DFT results

ordered HfSe0.5Te1.5 (Pm, No. 6)
functional: r2SCAN+D3(BJ)
lattice parameter a: 6.690 Å
b-axis length: 3.918 Å
unit cell dimension c: 6.782 Å
crystal density: 7.649 g/cm^3
mean nearest-neighbor separation: 2.774 Å
conventional unit-cell parameter β: 90.36 °